First-principles data

## tetragonal Fe$_{2}$PtPdNi$_{4}$ (P4/mmm)
EAM (force field) results
average volume per atom: 12 Å3/atom